{"compound": "BaSr5S2Se4", "space_group": "Cm, no. 8", "method": "HSE06", "V/N [Å³/atom]": 31}